When the (110) surface of Fe2MnGe (P4/mmm) is calculated with DFT (r2SCAN), the specific surface energy is 2.0 J/m².
When UInMn₂O₆ (R3, rhombohedral) is calculated with r2SCAN+U, the atomic volume is 13 Å³/atom.
When Mg₂Ag₂SiO₅ (Ama2, orthorhombic) is calculated with PET-MAD, harmonic, on a structure that the potential relaxed and DFT didn't, the lowest Γ-point optical phonon frequency from a machine-learned potential (negative if imaginary) is 8 cm⁻¹, the ML-potential frequency of the top Gamma-point phonon excluding the LO shift is 961 cm⁻¹, the lowest phonon frequency at cell-doubling wavevectors from a machine-learning potential (negative if imaginary) is 3 cm⁻¹, the imaginary soft-mode frequency from an ML potential (most negative value, 0 if none) is 0 cm⁻¹, the highest phonon frequency from a machine-learned interatomic potential is 1013 cm⁻¹ and the average phonon frequency from a machine-learning interatomic potential is 379 cm⁻¹.
We ran DFT (r2SCAN) on Ba₆Si (P2₁/m, monoclinic) and found that its calculated density is 3.70 g/cc, its cohesive energy Ec is 2.60 eV atom⁻¹ and its DOS at the Fermi level is 0.61 per eV per atom.
We ran DFT (r2SCAN) on WSnRaO₆ (P2₁/c, monoclinic) and found that its magnetic moment is 0.0 μB per atom.
When a (213)-oriented Hg₂TeI₂ surface (I4̄2d, tetragonal) is calculated with r2SCAN+rVV10, the specific surface energy is 0.1 J/m².
When TiCoLa₂S₅ (Pnma, orthorhombic) is calculated with r2SCAN+rVV10, the maximum magnetic moment on an individual atom is 1.76 μ_B and the saturation magnetisation μ_0M_s is 0.00 T.
When Zn₇Mn₂Mg₃K₃SbP₈ (Cm, monoclinic) is calculated with DFT (r2SCAN), the modulus of rigidity (G) is 33 GPa and the modulus of elasticity in tension is 81 GPa.